[SevenNet-0+D3(BJ) (machine-learned potential)] La3Au3BiSbPH3 (R3): GH = 14.90 GPa, VRH Young's modulus = 41.73 GPa, single-crystal elastic constant C11 = 87.45 GPa, single-crystal elastic constant C12 = 54.12 GPa, single-crystal elastic constant C13 = 64.25 GPa, single-crystal elastic constant C33 = 90.56 GPa
[EAM (force field)] W4Cu (I4/mmm) (remark: doubtful: it relaxed to a cell whose proportions differ from the given one's by over 8%): GH = 128.6 GPa, VRH Young's modulus = 331.6 GPa, single-crystal elastic constant C11 = 443.6 GPa, single-crystal elastic constant C12 = 185.4 GPa, single-crystal elastic constant C13 = 183.2 GPa, single-crystal elastic constant C33 = 377.0 GPa
[PET-MAD-S 1.6 (machine-learned potential)] CsLaO2 (R-3m, rhombohedral): GH = 42.68 GPa, VRH Young's modulus = 107.2 GPa, single-crystal elastic constant C11 = 151.0 GPa, single-crystal elastic constant C12 = 52.70 GPa, single-crystal elastic constant C13 = 30.84 GPa, single-crystal elastic constant C33 = 132.2 GPa
[SevenNet-0 (machine-learned potential)] In5NSb4 (I-4, tetragonal): GH = 12.88 GPa, VRH Young's modulus = 35.27 GPa, single-crystal elastic constant C11 = 59.20 GPa, single-crystal elastic constant C12 = 35.63 GPa, single-crystal elastic constant C13 = 38.67 GPa, single-crystal elastic constant C33 = 59.76 GPa
[PET-MAD-S 1.6 (machine-learned potential)] GaBAsSb (Pmm2, orthorhombic): GH = 54.31 GPa, VRH Young's modulus = 132.3 GPa, polycrystalline Poisson's ratio ν (Hill average) = 0.218, Vickers hardness predicted by an empirical model = 8.200 GPa, longitudinal sound velocity vl (polycrystalline) = 5.166 km/s, transverse elastic wave velocity in the polycrystal = 3.101 km/s
[GGA-PBEsol] ordered HgS0.25Se0.5Te0.25 (Amm2, orthorhombic): GH = 14.04 GPa, VRH Young's modulus = 38.49 GPa, polycrystalline Poisson's ratio ν (Hill average) = 0.371, longitudinal sound velocity vl (polycrystalline) = 2.943 km/s, transverse elastic wave velocity in the polycrystal = 1.334 km/s, Debye temperature from elastic wave velocities = 145.0 K
[r²SCAN] HgInAsSe (R3m, rhombohedral): GH = 21.19 GPa, VRH Young's modulus = 56.10 GPa, single-crystal elastic constant C11 = 84.17 GPa, single-crystal elastic constant C12 = 36.34 GPa, single-crystal elastic constant C13 = 34.74 GPa, single-crystal elastic constant C33 = 98.61 GPa
[MACE-MPA-0 (machine-learned potential)] ZrZn3 (Pm-3m, cubic): GH = 61.79 GPa, VRH Young's modulus = 156.8 GPa, single-crystal elastic constant C11 = 170.5 GPa, single-crystal elastic constant C12 = 84.42 GPa, single-crystal elastic constant C44 = 78.74 GPa, polycrystalline Poisson's ratio ν (Hill average) = 0.269